lithium manganese arsenate (space group I$\bar{4}$, tetragonal)
functional: PBE
remark: without LO-TO splitting
ω$_{max}$(Γ): 750 cm^-1